## amorphous InGaZnO_x (In/Ga/Zn molar ratio 3/1/2), metal atom (of those within 4 Å) whose 1s level changes most at interstitial H (charge +1)
r2SCAN meta-GGA results
remark: such values missed their lab check; a learned potential made the glass; some sites aren't minima in HSE06; some sites include a lasting rearrangement of the glass
site-averaged magnitude of the ⁷¹Ga NMR quadrupolar coupling C_Q (7 such Ga sites): 16.9 MHz
minimum magnitude of C_Q(⁷¹Ga) over 7 such Ga sites: 8.3 MHz
maximum absolute ⁷¹Ga quadrupolar coupling constant C_Q among 7 sites where that atom is Ga: 26.6 MHz
standard deviation (1σ) of the magnitude of the ⁷¹Ga quadrupolar coupling constant C_Q over 7 sites where that atom is Ga: 6.7 MHz
mean ⁷¹Ga NQCC magnitude C_Q, averaged over the 4 sites bonded to 4 O: 16.1 MHz
mean ⁷¹Ga NQCC magnitude C_Q, averaged over the 3 sites bonded to 5 O: 17.8 MHz

## amorphous InGaZnO_x (In/Ga/Zn molar ratio 1/3/2), metal with a share of the trapped electrons at an O vacancy holding one H (charge -1; with two electrons trapped on metals)
HSE06 on r2SCAN geometries results
remark: such values missed their lab check; a learned potential made the glass; some sites may ionize in a larger cell; some sites aren't minima in HSE06; some sites include a lasting rearrangement of the glass; most sites are probably less stable than at charge +1
site-averaged magnitude of the ⁷¹Ga NMR quadrupolar coupling C_Q (22 such Ga sites): 23.8 MHz
minimum magnitude of C_Q(⁷¹Ga) over 22 such Ga sites: 13.3 MHz
maximum absolute ⁷¹Ga quadrupolar coupling constant C_Q among 22 sites where that atom is Ga: 44.9 MHz
standard deviation (1σ) of the magnitude of the ⁷¹Ga quadrupolar coupling constant C_Q over 22 sites where that atom is Ga: 7.4 MHz

## amorphous Ga-Zn oxide (Ga:Zn = 1:5), nearest metal to an H on metal at an O vacancy holding two H (charge +2)
HSE06 on r2SCAN geometries results
remark: such values missed their lab check; a learned potential made the glass; some sites include a lasting rearrangement of the glass
site-averaged magnitude of the ⁷¹Ga NMR quadrupolar coupling C_Q (4 such Ga sites): 10.3 MHz
minimum magnitude of C_Q(⁷¹Ga) over 4 such Ga sites: 7.7 MHz
maximum absolute ⁷¹Ga quadrupolar coupling constant C_Q among 4 sites where that atom is Ga: 13.9 MHz
standard deviation (1σ) of the magnitude of the ⁷¹Ga quadrupolar coupling constant C_Q over 4 sites where that atom is Ga: 2.9 MHz

## low-density a-InGaZnO$_4$ (ρ = 4.75 g/cm³), nearest metal to an H on metal at an O vacancy holding one H (charge +1)
r2SCAN meta-GGA results
remark: such values missed their lab check; a learned potential made the glass; some sites include a lasting rearrangement of the glass
site-averaged magnitude of the ⁷¹Ga NMR quadrupolar coupling C_Q (13 such Ga sites): 16.6 MHz
minimum magnitude of C_Q(⁷¹Ga) over 13 such Ga sites: 8.2 MHz
maximum absolute ⁷¹Ga quadrupolar coupling constant C_Q among 13 sites where that atom is Ga: 22.1 MHz
standard deviation (1σ) of the magnitude of the ⁷¹Ga quadrupolar coupling constant C_Q over 13 sites where that atom is Ga: 4.0 MHz

## Ga$_2$O$_3$ with an amorphous structure, nearest metal to an H on metal at an O vacancy holding two H (charge +2)
HSE06 on r2SCAN geometries results
remark: such values missed their lab check; a learned potential made the glass
site-averaged magnitude of the ⁷¹Ga NMR quadrupolar coupling C_Q (8 such Ga sites): 16.9 MHz
minimum magnitude of C_Q(⁷¹Ga) over 8 such Ga sites: 11.1 MHz
maximum absolute ⁷¹Ga quadrupolar coupling constant C_Q among 8 sites where that atom is Ga: 29.0 MHz
standard deviation (1σ) of the magnitude of the ⁷¹Ga quadrupolar coupling constant C_Q over 8 sites where that atom is Ga: 6.1 MHz
mean magnitude of the ⁷¹Ga quadrupole coupling constant C_Q over the 4 sites bonded to 3 O and 1 H: 19.6 MHz
mean magnitude of the ⁷¹Ga quadrupole coupling constant C_Q over the 4 sites bonded to 4 O and 1 H: 14.3 MHz

## amorphous In-Ga oxide (In:Ga = 3:1), nearest metal to an H on metal at interstitial H (charge -1)
LAK on r2SCAN geometries results
remark: such values missed their lab check; a learned potential made the glass; some sites include a lasting rearrangement of the glass; most sites probably have a lower form
site-averaged magnitude of the ⁷¹Ga NMR quadrupolar coupling C_Q (8 such Ga sites): 20.1 MHz
minimum magnitude of C_Q(⁷¹Ga) over 8 such Ga sites: 10.7 MHz
maximum absolute ⁷¹Ga quadrupolar coupling constant C_Q among 8 sites where that atom is Ga: 30.0 MHz
standard deviation (1σ) of the magnitude of the ⁷¹Ga quadrupolar coupling constant C_Q over 8 sites where that atom is Ga: 6.4 MHz
mean magnitude of the ⁷¹Ga quadrupole coupling constant C_Q over the 4 sites bonded to 3 O and 1 H: 22.9 MHz
mean magnitude of the ⁷¹Ga quadrupole coupling constant C_Q over the 4 sites bonded to 4 O and 1 H: 17.3 MHz

## non-crystalline Ga-Zn oxide of metal composition Ga:Zn = 1:1, nearest metal to an H on metal at an O vacancy holding two H (charge +2)
LAK on r2SCAN geometries results
remark: such values missed their lab check; a learned potential made the glass; some sites include a lasting rearrangement of the glass
site-averaged magnitude of the ⁷¹Ga NMR quadrupolar coupling C_Q (7 such Ga sites): 16.5 MHz
minimum magnitude of C_Q(⁷¹Ga) over 7 such Ga sites: 10.2 MHz
maximum absolute ⁷¹Ga quadrupolar coupling constant C_Q among 7 sites where that atom is Ga: 25.8 MHz
standard deviation (1σ) of the magnitude of the ⁷¹Ga quadrupolar coupling constant C_Q over 7 sites where that atom is Ga: 5.4 MHz

## non-crystalline Ga-Zn oxide of metal composition Ga:Zn = 1:2, metal with a share of the trapped electrons at an O vacancy holding one H (charge -1; with two electrons trapped on metals)
r2SCAN meta-GGA results
remark: such values missed their lab check; a learned potential made the glass; some sites may ionize in a larger cell; some sites include a lasting rearrangement of the glass; most sites are probably less stable than at charge +1
site-averaged magnitude of the ⁷¹Ga NMR quadrupolar coupling C_Q (18 such Ga sites): 25.9 MHz
minimum magnitude of C_Q(⁷¹Ga) over 18 such Ga sites: 13.8 MHz
maximum absolute ⁷¹Ga quadrupolar coupling constant C_Q among 18 sites where that atom is Ga: 47.9 MHz
standard deviation (1σ) of the magnitude of the ⁷¹Ga quadrupolar coupling constant C_Q over 18 sites where that atom is Ga: 7.8 MHz